Crystal, Space group, System, Method, Remark, Result
near-interface O vacancy in the La-doped HfO2/SiO2/Si(001) gate stack, -, "1.0 Å into the amorphous HfO2 from interface 2, the first interface of SiO2 with HfO2, total charge 0, reaction: the O vacancy + H2 → 2 H on its cations", r2SCAN+rVV10, one path at one site in one model; not checked against measurements, forward activation energy 0.43 eV; reverse reaction barrier 1.08 eV; ΔE = E_final − E_initial -0.64 eV
amorphous In-Ga-Zn-O (In:Ga:Zn = 2:1:3), -, "O atom (neighbours Ga at 1.78 Å (which has 4 O), Zn at 1.88 Å (4 O), Zn at 1.97 Å (4 O)), defect-free, quenched sample 7", HSE06 ΔSCF on r2SCAN geometries, not checked against measurements; a learned potential made the glass, O 1s core-level binding energy shift relative to the O average in the defect-free film -0.25 eV
MgF2(110) surface, -, "ligand transfer F* + SiCl3(CH3) → Cl* + SiFCl2(CH3), which hands Cl to a top Mg atom (originally bonded to 5 F), 1.58 nm² cell", r2SCAN+rVV10, this method missed its lab check on barriers, energy barrier from the adsorbed state 0.84 eV; energy of the transition state relative to the isolated reactants -0.10 eV; reverse barrier height referenced to the adsorbed products 0.59 eV
oxygen vacancy with an added hydrogen atom near the interface of monoclinic HfO2(001) deposited on amorphous SiO2, -, 0.2 Å into the monoclinic HfO2 from interface 1, TASK, one site in one model; the defect moves or rebonds away from this site; includes a wider rearrangement of the stack; its depth differs with its charge; the same calculation in HSE06 missed its lab check, +1/-1 transition energy with respect to the valence-band top of monoclinic HfO2 4.50 eV
exchange reaction H4SiO4 + [AsO2(H3SiO4)(OH)]⁻ ⇌ H2O + [AsO2(H3SiO4)2]⁻ in aq. solution, -, "ligand, in any protonation state: silicate", ωB97M-V/C-PCM//B3LYP-D4 with no outer waters, "not checked against measurements, and ωB97M-V/SMD's mean absolute error on binding constants is 9.3 log units", log10 equilibrium constant (25 °C) 0.5
AlN, -, "Ge replacing Al next to Li replacing Al, charge 0, spin 1/2, about Cs symmetry, nucleus: Al with 4 N at 1.87 to 1.90 Å, 1.89 Å from the atom with the most spin", r2SCAN on HSE06 geometries, -, ²⁷Al quadrupolar coupling constant 4.29 MHz; net unpaired spin inside the atomic Voronoi polyhedron -0.003 electrons
β-Ga2O3, -, "Sr replacing Ga, charge +1, spin 1, on the Ga site with 6 O at a mean 2.00 Å, about Cs symmetry", r2SCAN on HSE06 geometries, "a lower, rearranged state exists", total spin-up minus spin-down population of the Ga atoms -0.03 electrons; total spin-up minus spin-down population of the O atoms 2.02 electrons; total spin-up minus spin-down population of the Sr atoms 0.02 electrons
one substitutional Ni at a first-layer N site on TiN(100), -, Ni relaxes off the site, r2SCAN+rVV10 on rescaled rev-vdW-DF2 geometries, the same calculation in rev-vdW-DF2 missed its lab check on pure metals, "substitution energy (Ni taken from ferromagnetic solid Ni, N returned to gaseous NH3 minus 3/2 H2) 3.06 eV; segregation energy relative to the equivalent site 4.3 Å below the surface (negative if this site is favored) -1.74 eV"
diffusion of the interstitial N along the coincidence interface of RuAl(110) with N-terminated TiN(111), -, "matched at 13:21 surface cells, rotated by 11.3°, TiN strained by 1.7% and -1.2%", GGA-PBEsol, the same calculation in r2SCAN missed its lab check; an idealized interface, "migration barrier along [001] 1.87 eV; migration barrier along [1-10] 1.87 eV; excess migration barrier over bulk for the easiest direction 0.07 eV; migration barrier in the easiest direction minus the bulk's, plus the segregation energy -0.18 eV"
Ni(CH3C(CH2)CH3)(tmeda)Cl adsorbed on Al-terminated Ni2Al3(10-11), -, tmeda: tetramethylethylenediamine, r2SCAN+rVV10//rev-vdW-DF2, "the same calculation in rev-vdW-DF2 missed its lab check; may include the slab's own magnetism; a pose with a barely broken bond is lower; some starts fell apart, so it may be short-lived", "formation energy relative to Ni(s), CH4(g), NH3(g), HCl(g) and H2(g) 7.87 eV"
fluorinated (-111) facet of m-HfO2 carrying 18.3 F per square nanometre, -, "reaction Hf* + NMe3(g) → Hf(NMe3)* at a top Hf atom (originally bonded to 6 F; already out on the surface, 6.3 Å from its lattice site), in a rebuilt form of the surface, 1.31 nm² cell", HSE06-D3(BJ)//r2SCAN+rVV10, "not checked against measurements; the surface has many rebuilt forms, and lower ones may exist; the surface is metastable, as it has a lower form", ligand uptake energy (negative = exothermic) -1.80 eV
amorphous SiO2 terminated with 2.1 OSiMe3 and 2.1 OH per nm², -, "C atom (in C4H13HfO4; bonded to 3 H and O; C-O 1.40 Å; one of 3 alike) of reacted Hf(OMe)4 (turned into C4H13HfO4 (with H from the slab, on O)), coverage 0.69 per nm²", PBEsol ΔSCF on r2SCAN+rVV10 geometries, "its lab check passed, but had no case like this; one small patch, and a learned potential made the glass; the surface is metastable, as it has a lower form; other products may be lower", BE(C 1s) relative to E_vac of the surface prior to adsorption (single-line experimental calibration) 290.54 eV
alpha-Al2O3, "R-3c, #167", S replacing O, r²SCAN, -, distance between S and its nearest neighbor O in the +5 charge state 1.53 Å; off-center displacement of S (charge state +5) 1.37 Å
fully OH-covered Si-face 4H-SiC(0001) surface (one OH on each surface Si), -, "band of the Si-O stretch of OH bonded to Si (the lower in wavenumber of 2 such; 11 modes per cell), 1.0 nm² cell", rev-vdW-DF2, not checked against measurements; an idealized termination, out-of-plane IR intensity per cell 0.0 km/mol
an N dangling bond (backed by two Si and one Ga) with added F near the interface of Si3N4 on the polar faces of Al0.25Ga0.75N, -, "1.4 Å into the amorphous Si3N4 from interface 1, the metal face, (0001), of Al0.25Ga0.75N against Si3N4", r²SCAN, one site in one model; one charge is only metastable; the glass itself may hold the carrier; a lower structure may be missing; a nearby site is lower; a lower state of another sort isn't counted; the carrier is trapped on other atoms nearby; the same calculation in HSE06 missed its lab check, energy of the +1/0 transition level relative to the valence-band edge of Al0.25Ga0.75N 0.39 eV
O vacancy with Mg in place of Hf beside it near the interface of amorphous HfO2 on amorphous In2O3, -, 0.6 Å into the amorphous In2O3 from interface 1, HISS, one site in one model; a nearby site is lower; a lower state of another sort isn't counted; involves a charge at which the stack's own anions bond to each other; the same calculation in HSE06 missed its lab check, (+2/0) charge transition level above the a-In2O3 VBM 1.85 eV
PH3 adsorbed on bare rutile-phase GeO2(110), -, "coverage 0.93 per nm², intact", ωB97M-V//r2SCAN+rVV10, not checked against measurements; depends on the slab's thickness, binding energy to the surface (negative if bound) -1.16 eV
hydrogen-terminated germanium (111) with one Ge-H bond per top-layer atom, -, "etch step (*Ge)SiF3 + HCl(g) → *GeH + SiClF3(g) (HCl breaking the last Si-Ge back bond), 1.25 nm² cell", rev-vdW-DF2//r2SCAN+rVV10, not checked against measurements, binding energy of the reactant to the surface (negative if bound) -0.18 eV; overall reaction energy (isolated reactants to isolated products) -0.43 eV; energy change on forming the adsorbed products from the separated reactants -0.62 eV; energy required to desorb the volatile reaction product 0.18 eV
MgZn7Se8, "F-43m, #216", "Sn replacing Zn, an ordered alloy, on the 4b site with 4 Se neighbours at a mean 2.47 Å", HSE, -, distance between Sn and its nearest neighbor Se in the +2 charge state 2.56 Å; off-center displacement of Sn (charge state +2) 0.02 Å; distance between Sn and its nearest neighbor Se in the +1 charge state 2.68 Å; off-center displacement of Sn (charge state +1) 0.03 Å; distance between Sn and its nearest neighbor Se in the 0 charge state 2.79 Å; off-center displacement of Sn (charge state 0) 0.38 Å
wurtzite CdSe, "P63mc, #186", "I replacing Se, in the growth that favours it most, with chemical potentials relative to the elements of -1.06 eV for I and -1.45 eV for Se", r2SCAN+rVV10 with HSE06 band edges, not converged with the cell's size; not checked against measurements, "E_f(q = +1, EF = E_VBM) -1.12 eV; E_form (EF at midgap) -0.32 eV"
a-InGaZnO4 (6.9 OH/nm²), -, "band of the antisymmetric Si-Cl stretch of Cl bonded to Si (3 modes per cell) at the reacting site before the step O-Si(SiCl3)Cl2* + H2O → O-Si(SiCl3)Cl(OH)* + HCl (earlier: Si2Cl6 binds at O-H and loses Cl as HCl; SiCl3 = trichlorosilyl), 1.2 nm² cell", rev-vdW-DF2, "one small patch, and a learned potential made the glass", average length of the bonds undergoing the stretching vibration 2.064 Å
single Co adatom on monolayer h-BN under 3% of biaxial tension, -, -, transition-state theory on r2SCAN+rVV10, "this method missed its lab check on barriers; only a scale, as the barrier is under 3 kT", k_hop per path along the easiest direction (T = 400 °C) 2.5e+11 s⁻¹
the reactant complex of the gas-phase abstraction InCl3 + GeH3 → InCl2 + GeH3Cl, -, doublet, PW6B95-D3(BJ)//ωB97X-D3(BJ), not checked against measurements, relative enthalpy at 298 K (vs. separated reactants) -47.4 kJ/mol
"dicobalt hexacarbonyl tert-butylacetylene adsorbed on hydroxylated monoclinic HfO2(-111), with 2.3 terminal OH, 2.3 bridging OH and 2.3 H2O per nm²", -, "coverage 0.76 per nm², intact", r2SCAN+rVV10, -, net QTAIM charge of the adsorbate -0.02 e; vacuum-level change caused by the adsorbate 0.02 eV